Relaxed structures from a DFT study of the ligand transfer F* + SiCl2(CH3)2 → Cl* + SiFCl(CH3)2, which hands Cl to a top Hf atom (originally bonded to 6 F) on amorphous HfF4

They can include metastable forms and reference structures, such as a clean host or a free molecule. Learned potentials proposed many of the starting structures, and made any amorphous part.

A slab (C2Cl2F84H6Hf21Si), relaxed in r2SCAN+rVV10 with the first 41 atoms held:
116
Lattice="11.8 0 0 0 11.8 0 0 0 27.5" pbc="T T F"
F 5.717 9.584 6
F 1.492 7.548 6.907
F 9.397 2.659 7.144
F 1.214 11.111 7.293
F 5.964 4.958 7.647
F 2.848 3.16 7.697
F 9.274 11.02 7.718
F 5.382 11.571 7.737
F 3.58 6.214 7.822
F 3.494 8.928 7.803
Hf 5.394 9.531 7.841
F 5.854 7.575 8.051
F 11.416 1.073 8.326
F 5.754 2.096 8.572
F 0.294 3.442 8.555
F 7.288 9.639 8.612
F 8.407 6.707 8.658
Hf 2.073 7.484 8.687
Hf 10.201 2.698 8.822
F 10.072 4.825 8.817
F 11.653 7.276 8.796
F 3.118 0.094 8.944
F 1.584 5.478 9.087
Hf 5.205 5.897 9.073
Hf 1.021 11.507 9.11
F 1.482 9.423 9.271
Hf 2.189 3.504 9.42
Hf 8.826 10.73 9.517
Hf 5.036 0.693 9.615
F 9.318 0.978 9.594
F 9.474 8.8 9.646
Hf 9.971 6.732 9.745
F 4.931 10.3 9.732
F 11.016 10.793 9.744
F 8.427 3.249 9.844
F 3.878 7.447 9.807
F 1.375 1.622 9.867
F 7.02 11.754 9.894
F 3.743 4.77 10.005
F 3.712 2.307 10.123
F 6.196 4.356 10.172
F 6.265 6.873 10.528
F 10.862 2.763 10.88
F 1.655 7.297 10.861
F 10.919 5.338 10.999
F 1.725 11.212 11.117
F 6.028 1.941 11.165
F 11.099 7.784 11.213
F 1.277 3.821 11.302
F 8.712 6.685 11.355
F 7.416 8.958 11.43
F 4.177 0.208 11.483
Hf 7.338 3.422 11.556
F 9.027 11.057 11.596
F 8.41 1.668 12.02
F 11.296 0.401 12.14
F 9.155 4.104 12.195
F 6.899 5.219 12.395
Hf 7.006 7.355 12.427
Hf 11.319 3.977 12.485
F 2.284 9.203 12.474
Hf 0.792 7.747 12.625
F 5.06 7.002 12.803
F 11.575 9.562 12.812
Hf 2.905 11.116 12.782
F 0.589 5.702 12.88
F 4.619 10.03 12.915
F 2.355 1.314 13.032
Hf 9.665 0.489 13.12
F 4.031 4.405 13.297
F 10.482 2.386 13.471
F 6.806 2.985 13.514
F 2.533 6.911 13.486
F 10.776 7.355 13.588
F 4.626 1.591 13.72
F 1.071 3.347 13.738
F 6.658 8.807 13.847
F 8.335 6.898 13.927
F 9.488 10.416 14.014
F 6.434 11.556 13.964
F 1.298 10.998 14.093
F 10.395 4.856 14.199
Hf 3.046 2.84 14.321
F 8.34 1.163 14.603
Hf 4.074 6.196 14.645
F 0.922 8.476 14.663
F 3.631 11.168 14.723
F 10.942 0.261 14.789
F 4.367 8.309 14.85
F 5.926 5.783 14.865
Hf 11.406 10.052 14.877
Hf 6.342 1.662 15.037
Hf 5.426 10.054 14.991
F 2.74 4.65 15.255
Hf 9.947 6.528 15.3
F 4.812 3.023 15.524
F 10.158 8.558 15.687
F 2.401 1.878 15.8
F 5.52 0.187 16.13
F 11.61 6.277 16.147
F 6.824 9.693 16.214
F 3.796 6.533 16.49
F 7.139 2.421 16.555
F 0.217 10.338 16.64
F 4.233 9.814 16.834
Cl 8.457 5.813 16.921
H 2.122 0.008 17.625
H 1.674 8.67 17.938
H 3.673 0.684 18.151
Si 3.628 10.047 18.374
C 2.915 11.732 18.371
H 3.025 7.685 18.523
C 2.501 8.632 18.651
H 2.485 0.156 19.35
Cl 5.29 9.937 19.548
H 2.084 8.674 19.659

A slab (C2Cl2F84H6Hf21Si), relaxed in r2SCAN+rVV10 with the first 41 atoms held:
116
Lattice="11.8 0 0 0 11.8 0 0 0 27.5" pbc="T T F"
F 5.717 9.584 6
F 1.492 7.548 6.907
F 9.397 2.659 7.144
F 1.214 11.111 7.293
F 5.964 4.958 7.647
F 2.848 3.16 7.697
F 9.274 11.02 7.718
F 5.382 11.571 7.737
F 3.58 6.214 7.822
F 3.494 8.928 7.803
Hf 5.394 9.531 7.841
F 5.854 7.575 8.051
F 11.416 1.073 8.326
F 5.754 2.096 8.572
F 0.294 3.442 8.555
F 7.288 9.639 8.612
F 8.407 6.707 8.658
Hf 2.073 7.484 8.687
Hf 10.201 2.698 8.822
F 10.072 4.825 8.817
F 11.653 7.276 8.796
F 3.118 0.094 8.944
F 1.584 5.478 9.087
Hf 5.205 5.897 9.073
Hf 1.021 11.507 9.11
F 1.482 9.423 9.271
Hf 2.189 3.504 9.42
Hf 8.826 10.73 9.517
Hf 5.036 0.693 9.615
F 9.318 0.978 9.594
F 9.474 8.8 9.646
Hf 9.971 6.732 9.745
F 4.931 10.3 9.732
F 11.016 10.793 9.744
F 8.427 3.249 9.844
F 3.878 7.447 9.807
F 1.375 1.622 9.867
F 7.02 11.754 9.894
F 3.743 4.77 10.005
F 3.712 2.307 10.123
F 6.196 4.356 10.172
F 6.279 6.857 10.523
F 10.865 2.767 10.878
F 1.663 7.309 10.864
F 10.921 5.332 10.993
F 1.724 11.221 11.121
F 6.026 1.934 11.171
F 11.099 7.778 11.229
F 1.289 3.812 11.308
F 8.692 6.669 11.339
F 4.175 0.221 11.485
Hf 7.344 3.41 11.542
F 7.397 8.921 11.519
F 9.029 11.05 11.597
F 8.415 1.659 12.018
F 11.301 0.407 12.126
F 9.156 4.098 12.2
F 6.889 5.194 12.367
Hf 11.324 3.987 12.482
Hf 6.958 7.306 12.485
F 2.302 9.219 12.481
F 4.927 7.122 12.628
Hf 0.806 7.77 12.624
F 0.605 5.712 12.849
F 11.589 9.578 12.811
Hf 2.9 11.142 12.786
F 4.617 10.064 12.926
F 2.377 1.352 13.042
Hf 9.678 0.488 13.115
F 4.179 4.445 13.289
F 10.496 2.39 13.466
F 6.834 2.994 13.52
F 2.518 6.922 13.534
F 10.847 7.37 13.631
F 4.641 1.624 13.726
F 1.09 3.372 13.745
F 8.447 6.982 13.874
F 6.604 8.8 13.895
F 9.502 10.42 14.02
F 6.429 11.568 13.986
F 1.295 11.034 14.088
F 10.41 4.875 14.194
Hf 3.074 2.899 14.308
Hf 4.168 6.248 14.515
F 6.137 6.212 14.47
F 8.347 1.168 14.601
F 0.955 8.522 14.673
F 3.622 11.197 14.73
F 10.946 0.276 14.784
F 4.279 8.344 14.863
Hf 11.419 10.064 14.89
Hf 6.356 1.673 15.035
Hf 5.4 10.068 14.994
F 2.769 4.744 15.156
Hf 9.957 6.544 15.304
F 4.863 3.097 15.497
F 10.176 8.569 15.709
F 2.471 1.957 15.81
F 5.493 0.225 16.138
F 11.591 6.259 16.196
F 6.789 9.74 16.247
F 4.285 6.321 16.396
F 7.145 2.39 16.581
F 0.2 10.389 16.652
Cl 8.384 5.834 16.856
F 4.222 9.857 16.857
H 3.424 0.81 17.9
H 1.99 11.573 17.869
C 2.918 11.784 18.401
Si 3.99 10.302 18.452
H 6.202 11.301 18.702
H 6.248 9.561 19.02
Cl 3.011 8.69 19.214
C 5.668 10.472 19.17
H 2.665 0.297 19.416
H 5.598 10.664 20.242

A slab (ClF83Hf21), relaxed in r2SCAN+rVV10 with the first 41 atoms held:
105
Lattice="11.8 0 0 0 11.8 0 0 0 27.5" pbc="T T F"
F 5.717 9.584 6
F 1.492 7.548 6.907
F 9.397 2.659 7.144
F 1.214 11.111 7.293
F 5.964 4.958 7.647
F 2.848 3.16 7.697
F 9.274 11.02 7.718
F 5.382 11.571 7.737
F 3.58 6.214 7.822
F 3.494 8.928 7.803
Hf 5.394 9.531 7.841
F 5.854 7.575 8.051
F 11.416 1.073 8.326
F 5.754 2.096 8.572
F 0.294 3.442 8.555
F 7.288 9.639 8.612
F 8.407 6.707 8.658
Hf 2.073 7.484 8.687
Hf 10.201 2.698 8.822
F 10.072 4.825 8.817
F 11.653 7.276 8.796
F 3.118 0.094 8.944
F 1.584 5.478 9.087
Hf 5.205 5.897 9.073
Hf 1.021 11.507 9.11
F 1.482 9.423 9.271
Hf 2.189 3.504 9.42
Hf 8.826 10.73 9.517
Hf 5.036 0.693 9.615
F 9.318 0.978 9.594
F 9.474 8.8 9.646
Hf 9.971 6.732 9.745
F 4.931 10.3 9.732
F 11.016 10.793 9.744
F 8.427 3.249 9.844
F 3.878 7.447 9.807
F 1.375 1.622 9.867
F 7.02 11.754 9.894
F 3.743 4.77 10.005
F 3.712 2.307 10.123
F 6.196 4.356 10.172
F 6.257 6.864 10.543
F 10.86 2.769 10.876
F 1.655 7.317 10.864
F 10.91 5.336 10.999
F 1.725 11.204 11.128
F 6.022 1.932 11.161
F 11.093 7.78 11.215
F 1.279 3.818 11.301
F 8.702 6.661 11.349
F 4.153 0.225 11.474
F 7.415 8.942 11.455
Hf 7.334 3.415 11.554
F 9.021 11.05 11.599
F 8.404 1.664 12.019
F 11.283 0.404 12.117
F 9.143 4.098 12.201
F 6.878 5.2 12.408
Hf 7.019 7.328 12.438
Hf 11.325 3.98 12.485
F 2.299 9.214 12.497
Hf 0.79 7.76 12.631
F 5.07 7.054 12.836
F 11.572 9.567 12.809
Hf 2.896 11.131 12.792
F 0.596 5.709 12.865
F 4.649 10.07 12.854
F 2.341 1.328 13.013
Hf 9.667 0.491 13.118
F 4.027 4.394 13.289
F 10.493 2.386 13.457
F 6.753 2.943 13.496
F 2.531 6.917 13.496
F 10.781 7.351 13.587
F 1.08 3.359 13.743
F 4.58 1.434 13.799
F 8.348 6.868 13.924
F 6.73 8.806 13.887
F 6.559 11.527 13.941
F 9.479 10.427 14.033
F 1.281 11.034 14.078
F 10.406 4.852 14.191
Hf 3.051 2.835 14.317
F 8.364 1.222 14.612
Hf 4.061 6.209 14.674
F 0.921 8.497 14.663
F 10.939 0.278 14.774
F 3.587 10.956 14.781
F 5.917 5.796 14.864
F 4.316 8.362 14.885
Hf 5.448 10.049 14.891
Hf 11.407 10.065 14.896
Hf 6.354 1.633 15.042
F 2.759 4.64 15.266
Hf 9.972 6.52 15.31
F 4.854 3.027 15.463
F 10.152 8.553 15.677
F 2.435 1.866 15.797
F 5.519 0.088 16.055
F 11.644 6.264 16.124
F 6.328 9.442 16.439
F 3.795 6.537 16.504
F 7.091 2.308 16.621
F 0.147 10.377 16.659
Cl 8.479 5.78 16.911
